Computed values

| formula | case | functional | remark | result |
|---|---|---|---|---|
| (100) face of bare copper | ordered monolayer of C6H6O (R-OH → RO* + ½ H2, R = phenyl), 3.94 molecules/nm², 2 per cell | rev-vdW-DF2 | - | average number of molecule–surface bonds 3 per molecule; mean bond length between adsorbate O and surface Cu 2.02 Å; mean bond length between adsorbate C and surface Cu 2.44 Å |
| clean (100) facet of TiN | ordered monolayer of the thiol C7H8S (R-SH → RS* + ½ H2, R = benzyl), 3.2 molecules/nm², 2 per cell | rev-vdW-DF2 | - | average number of molecule–surface bonds 2 per molecule; mean bond length between adsorbate S and surface Ti 2.63 Å |
| uncoated rutile-phase TiO2(110) | ordered monolayer of the thiol C6H6S (R-SH → RS* + H*, R = phenyl, H* on a surface anion), 5.23 molecules/nm², 2 per cell | rev-vdW-DF2 | sensitive to the slab's thickness; not every molecule is bonded to the surface; protons moved, so the layer isn't quite the equation's product | average number of molecule–surface bonds 0.5 per molecule; S_ads–Ti_surf bond distance 2.44 Å |